Computed values

LuGaO3 (space group Imma)
functional: DFT-PBEsol
remark: without LO-TO splitting
ω_max(Γ): 698 1/cm

Te2Se (space group R3m), at 0.5 GPa
functional: rev-vdW-DF2
remark: without LO-TO splitting
ω_max(Γ): 195 1/cm

Mg2LaZn4 (space group I4/mmm)
functional: DFT-PBEsol
remark: without LO-TO splitting
ω_max(Γ): 379 1/cm

CaAg4Sb2 (space group R-3m)
functional: optB88-vdW
remark: without LO-TO splitting
ω_max(Γ): 153 1/cm

WRh3 (space group I4/mmm), at 5 GPa
functional: DFT (r2SCAN)
remark: without LO-TO splitting
ω_max(Γ): 208 1/cm

MgNi2Al (space group P4/mmm), +0.75% uniaxial strain along [110]
functional: HSE12s
remark: without LO-TO splitting
ω_max(Γ): 322 1/cm

ordered HgS0.25Se0.5Te0.25 (space group Cmmm), on the lattice of Eu4SSe2Te
functional: DFT-PBEsol
remark: without LO-TO splitting
ω_max(Γ): 121 1/cm

Ta2ZrWC3 (space group R3m)
functional: PET-OMat-S (machine-learned potential)
remark: without LO-TO splitting
ω_max(Γ): 664 1/cm

Fr2LuAgBr6 (space group Fm-3m), +0.75% uniaxial strain along [110]
functional: DFT (r2SCAN)
remark: without LO-TO splitting
ω_max(Γ): 183 1/cm

ScGeIO6 (space group P312), on the lattice of ScPbIO6
functional: DFT (r2SCAN)
remark: without LO-TO splitting
ω_max(Γ): 640 1/cm

Cd3HgSe4 (space group R3m)
functional: DFT (r2SCAN)
remark: without LO-TO splitting
ω_max(Γ): 193 1/cm

sulfur mononitride (space group P21/c), at 3 GPa
functional: rev-vdW-DF2
remark: without LO-TO splitting
ω_max(Γ): 913 1/cm